formula & system & theory & remark & net s spin on the atom (in its PAW sphere) [electrons] & net p spin on the atom (in its PAW sphere) [electrons] & net d spin on the atom (in its PAW sphere) [electrons] \\
\hline
reduced-density amorphous InGaZnO4 (ρ = 5.24 g cm⁻³) & Ga atom (neighbours O at 1.81, 1.83, 1.85 and 1.88 Å; nearest metal Ga at 3.15 Å; 4.76 Å from the defect) at an O vacancy holding one H (charge 0; as H on metal; the missing O was bonded to 2 Ga and 1 Zn; nearest metals Zn at 1.6 Å, Ga at 1.9 Å, Ga at 2.7 Å, Zn at 2.8 Å and Zn at 3.6 Å) & LAK on r2SCAN geometries & a learned potential made the glass; this form is never the stable one in HSE06 & 0.003 & 0.003 & 0.002 \\